Simulation summary

hydroxylated monoclinic HfO2(001), with 7.6 bridging OH per nm², then modified (OH replaced by F: 0.9 per nm²), recoil ejection of Hf from the surface, kick along the outward normal to the Hf atom, which has 5 Hf-O and 1 Hf-F bonds to the surface and lies 1.75 Å below the highest atom, 1.06 nm² cell at 0 K, one trajectory after a recoil of 17.22 eV, the departing fragment being the kicked atoms with any ligands that hung on them, less any that have broken away | r2SCAN molecular dynamics (remark: may be off, as the trajectory didn't conserve energy well) | magnetic moment within the departing fragment's atomic spheres (at 135.95 fs) 0.00 μB | magnetic moment within the departing fragment's atomic spheres (at 174.29 fs) 0.00 μB | magnetic moment within the departing fragment's atomic spheres (at 211.62 fs) 0.00 μB | magnetic moment within the departing fragment's atomic spheres (at 248.35 fs) 0.00 μB